Calculated properties

r²SCAN+rVV10 gives the reaction Ge-Se + HF → Ge-F + H-Se of one molecule with one Ge-Se bond in amorphous GeSe (at one 2.4 Å bond picked as typical, with the attacked Ge bonded to 4 Se, and the leaving Se to 2 Ge at an angle of 98° to the bond, with the molecule beside it, before it reacts) (remark: a learned potential made the glass) an interatomic distance from the attacked Ge center to the leaving-group Se of 2.41 Å, a Ge–F distance (attacked atom to the molecule's F) of 4.05 Å, a distance d(F–H) between the molecule's F and the H being transferred of 0.96 Å and a distance of the transferred hydrogen atom from the leaving selenium atom of 2.19 Å.